A neutral hafnium-on-rhodium antisite defect in Ti2Ni-type Hf2Rh (24-atom cell, Rh-rich growth conditions) was studied in r2SCAN, where its formation enthalpy equals 3.07 eV.

A neutral O interstitial in Pt5Cu [P4/mmm] (24-atom cell, Pt-rich) was studied in PBEsol, where its formation enthalpy equals 1.72 eV.

Within r2SCAN, a neutral zinc-on-zirconium antisite defect in orthorhombic Al3 Zn3 Zr2 [Pmmm] (32-atom simulation cell, with respect to the elemental phases) is found to have a formation enthalpy of 3.28 eV.

A neutral potassium vacancy defect (12-fold site) in rhombohedral I1 K1 O3 [R3] (40-atom simulation cell, with respect to the elemental phases) was studied in HSE06 (remark: doubtful: it includes the strain energy of another functional's geometry), where its formation enthalpy equals 5.36 eV.

A neutral Ta vacancy (11-fold site) in Ta5AlSi2 [I4/mcm] (32-atom cell, from the pure elements) was studied in PBEsol, where its formation enthalpy equals 3.94 eV.

Within PBEsol, a neutral carbon vacancy defect (site 2 of 2) in rhombohedral C4 N3 O1 Zr8 [R-3m] (32-atom simulation cell, with respect to the elemental phases) is found to have a formation enthalpy of 1.71 eV.

A neutral Zr vacancy (site 1 of 3) in Zr6NbC7 [R-3m] (42-atom cell, from the pure elements) was studied in HSE06 (remark: doubtful: it includes the strain energy of another functional's geometry), where its formation enthalpy equals 10.45 eV.

A neutral F interstitial in CaIn2SnO6 [R3] (30-atom cell, from the pure elements) was studied in optPBE-vdW (remark: doubtful: it includes the strain energy of another functional's geometry), where its formation enthalpy equals -0.04 eV.

Within r2SCAN+rVV10, a neutral O vacancy (next to 1 Fe and 1 Ru) in Ba3RuFe2O9 [P-3m1] (30-atom cell, from the pure elements) is found to have a formation enthalpy of 2.96 eV.

Within r2SCAN+rVV10, a neutral Co vacancy in Nb4CoAs [P4/mcc] (24-atom cell, from the pure elements) is found to have a formation enthalpy of 2.66 eV.

Within r2SCAN, a neutral zinc vacancy defect in rhombohedral ordered LiMg0.5Zn0.5N [R3m] (24-atom simulation cell, with respect to the elemental phases) is found to have a formation enthalpy of 2.98 eV.

A neutral tin-on-germanium antisite defect (next to 1 Si and 3 Sn) in trigonal ordered Si0.5Ge0.25Sn0.25 [P3m1] (36-atom simulation cell, with respect to the elemental phases) was studied in MACE-MPA-0 (machine-learned potential), where its formation enthalpy equals 0.44 eV.

Within PET-OMat-S (machine-learned potential), a neutral magnesium vacancy defect in tetragonal ordered Rb0.5K0.5MgBi [P4mm] (24-atom simulation cell, with respect to the elemental phases) is found to have a formation enthalpy of 1.87 eV.

A neutral selenium-on-tellurium antisite defect in orthorhombic Se3 Ta1 Te1 W1 [Imm2] (24-atom simulation cell, with respect to the elemental phases) was studied in r2SCAN (remark: doubtful: it includes the strain energy of another functional's geometry), where its formation enthalpy equals -0.79 eV.

A neutral N interstitial in Sc2ZrGaN [P4/mmm] (40-atom cell, from the pure elements) was studied in r2SCAN, where its formation enthalpy equals -1.76 eV.

A neutral Nb interstitial in NbAgIn2 [P4/mmm] (32-atom cell, from the pure elements) was studied in optB88-vdW (remark: doubtful: it includes the strain energy of another functional's geometry), where its formation enthalpy equals 5.19 eV.

Within HSE06, a neutral tin-on-silicon antisite defect (next to 2 Ge, 1 Si and 1 Sn) in triclinic Ge3 Si6 Sn5 [P1] (28-atom simulation cell, with respect to the elemental phases) (remark: doubtful: it includes the strain energy of another functional's geometry) is found to have a formation enthalpy of -0.03 eV.

A neutral native tellurium interstitial in trigonal Pd1 Te4 Zr1 [P-3m1] (24-atom simulation cell, with respect to the elemental phases) was studied in rev-vdW-DF2, where its formation enthalpy equals 2.62 eV.

A neutral iridium vacancy defect in cubic Ir1 P1 Te1 [P213] (24-atom simulation cell, with respect to the elemental phases) was studied in AM05 (remark: doubtful: it includes the strain energy of another functional's geometry), where its formation enthalpy equals 3.93 eV.

A neutral zinc-on-silver antisite defect in rhombohedral Ag1 Ba1 Zn2 [R3m] (32-atom simulation cell, with respect to the elemental phases) was studied in SevenNet-l3i5 (machine-learned potential), where its formation enthalpy equals 0.00 eV.

A neutral sulfur vacancy defect (site 2 of 4) in trigonal Mg1 S4 Se2 Zn5 [P3m1] (36-atom simulation cell, with respect to the elemental phases) was studied in HSE06 (remark: doubtful: it includes the strain energy of another functional's geometry), where its formation enthalpy equals 4.01 eV.

A neutral bromine vacancy defect in hexagonal Br2 H1 K1 [P63/mmc] (32-atom simulation cell, with respect to the elemental phases) was studied in WC (remark: doubtful: it includes the strain energy of another functional's geometry), where its formation enthalpy equals 3.89 eV.

Within r2SCAN, a neutral germanium vacancy defect in rhombohedral Cr1 Fe1 Ge1 Ru1 [R3m] (32-atom simulation cell, with respect to the elemental phases) (remark: doubtful) is found to have a formation enthalpy of 3.31 eV.

A neutral W vacancy in VW4O12 [I4/mmm] (34-atom cell, from the pure elements) was studied in PBEsol (remark: doubtful), where its formation enthalpy equals 0.93 eV.

Within PET-OMat-S (machine-learned potential), a neutral tantalum vacancy defect (site 3 of 7) in monoclinic C4 Ta7 W1 [Pm] (24-atom simulation cell, with respect to the elemental phases) is found to have a formation enthalpy of 4.50 eV.

Within HSE06, a neutral magnesium vacancy defect in monoclinic ordered Mg0.4Cd0.4Hg0.2Te [C2] (30-atom simulation cell, with respect to the elemental phases) (remark: doubtful: it includes the strain energy of another functional's geometry) is found to have a formation enthalpy of 4.51 eV.

A neutral Cu-on-As antisite in CsCuAs [C2/m] (36-atom cell, from the pure elements) was studied in PET-MAD-S 1.6 (machine-learned potential), where its formation enthalpy equals 1.94 eV.

A neutral H interstitial in Mg14NbCu [P-6m2] (48-atom cell, from the pure elements) was studied in PET-OMat-S (machine-learned potential), where its formation enthalpy equals -0.39 eV.

Within HSE06, a neutral silver-on-aluminum antisite defect (site 3 of 6) in monoclinic Ag1 Al6 Cu2 Ni1 [Cm] (30-atom simulation cell, with respect to the elemental phases) (remark: doubtful: it includes the strain energy of another functional's geometry) is found to have a formation enthalpy of 0.14 eV.

A neutral aluminum-on-lanthanum antisite defect in rhombohedral Al4 La1 Pd2 Ru1 [R-3m] (32-atom simulation cell, with respect to the elemental phases) was studied in PET-OMat-S (machine-learned potential), where its formation enthalpy equals 2.86 eV.

Within r2SCAN, a neutral gallium vacancy defect in monoclinic ordered Sc0.75Ga0.25N [C2/m] (32-atom simulation cell, with respect to the elemental phases) is found to have a formation enthalpy of 5.94 eV.

A neutral thallium-on-yttrium antisite defect in rhombohedral Cl6 Na1 Tl2 Y1 [R-3] (40-atom simulation cell, with respect to the elemental phases) was studied in r2SCAN, where its formation enthalpy equals 7.13 eV.